Computed values

At the MS1 level, RuPtO4 (Cmmm) shows a cell volume per atom of 11 Å3/atom. At the vdW-DF3-opt2 level, PbSi₃CGe₃ (No. 25) (under biaxial strain of +2.4% in the (100) plane) shows a cell volume per atom of 21 Å3/atom.